C15 ZrCr$_2$ by LAK (remark: in its own antiferromagnetic order) -> net magnetic moment μ 0.00 μ_B/atom